TlBa₅I₄ (I4/m) by DFT (r2SCAN) => formation energy -1.42 eV per atom
Ca₃SnSe₄ (P4/mmm) by optB86b-vdW => formation energy -1.70 eV per atom